DFT results

low-density a-InGaZnO$_{4}$ model with ρ = 5.53 g·cm⁻³, Ga atom (bonded to 4 O at 1.82 to 1.89 Å) (the higher in coupling of 2 such), pristine structure from quench run 6
functional: HSE06 on r2SCAN geometries
remark: such values missed their lab check; a learned potential made the glass
C_Q(⁷¹Ga): 14.6 MHz